First-principles data

## BiSb [R3m], (11-20)-oriented surface, 4.4 Å slab
TPSS results
remark: doubtful: it includes the strain energy of another functional's geometry
E_surf: 0.2 J/m^2

## TaAsO [P21/c], (010)-oriented surface, 8.4 Å slab
r²SCAN results
E_surf: 0.9 J/m^2